## trigonal hafnium ruthenium iodide HfRuI₆ (space group P3̄1m), -1.5% biaxial strain in the (0001) plane
DFT (LDA) results
remark: without LO-TO splitting
highest optical phonon frequency at Γ: 215 1/cm

## monoclinic Ga₂BNP₂ (space group Cm)
r2SCAN+D4 results
remark: doubtful: it includes the strain energy of another functional's geometry
formation energy from the elements: -0.42 eV/atom

## MgZn2In2Se6 (space group P1), -2% biaxial strain in the (100) plane
DFT-HSE06 results
atomic volume: 26.2 Å^3/atom

## orthorhombic Rh-Pt-Al compound Rh₃PtAl₄ (space group Pmmm)
DFT-r2SCAN results
formation energy from the elements: -1.12 eV/atom

## cubic Mn-In compound MnIn (space group Pm3̄m)
SevenNet-0 (machine-learned potential) results
remark: not the ground state; without LO-TO splitting
highest optical phonon frequency at Γ: 145 1/cm

## rhombohedral SrCaZrPbO₆ (space group R3)
SevenNet-0 (machine-learned potential) results
elastic stiffness constant C44: 55.27 GPa
highest zone-center phonon frequency of the computed cell: 656.3 1/cm
Voigt-Reuss-Hill Poisson ratio ν_VRH: 0.298
aggregate compressional wave velocity VP: 5.616 km/s
transverse acoustic velocity vT in polycrystalline form: 3.013 km/s
Debye temperature ΘD from the average sound velocity: 409.9 K

## tetragonal tin lead silicide Sn₂PbSi₅ (space group P4̄2m), on the lattice of Sn2GeSi5
DFT-r2SCAN results
average nearest-neighbor distance ⟨dNN⟩: 2.420 Å
Pb-site bond length averaged over the 4 nearest neighbours: 2.571 Å

## tetragonal ordered Sc₀.₂₅Ga₀.₂₅Al₀.₅N (space group P4mm), at 2 GPa
DFT-r2SCAN results
a-axis lattice constant: 2.999 Å
cell parameter along the c axis: 8.343 Å
density: 4.971 g/cc
average nearest-neighbor distance ⟨dNN⟩: 2.002 Å
d_min(Al–first shell): 1.936 Å
largest Al–ligand distance in the first coordination shell: 2.121 Å